Compound, System, Theory, Remark, Isotropic hyperfine parameter a for ²⁷Al [MHz], ²⁷Al anisotropic hyperfine constant b (A∥ = a + 2b) [MHz]
aluminum nitride, "Be-C pair (Be_Al–C_N), charge +1, spin 1/2, about Cs symmetry, nucleus: Al with 4 N at 1.87 to 2.02 Å, 3.0 Å from the atom with the most spin, mean of 2 alike", DD-PBE0 on HSE06 geometries, this charge is never the stable one; the isotropic part lacks core polarization, 31.7, 3.82
alpha-alumina, "Cl-F pair (Cl_O–F_O), charge -1, spin 1/2, about C1 symmetry, nucleus: Al with 1 F at 1.80 Å, 2 O at 1.87 to 1.94 Å and 1 Cl at 2.43 Å, part of the defect and with the most spin", HSE06, this charge is never the stable one; the isotropic part lacks core polarization, 4.98, 45.2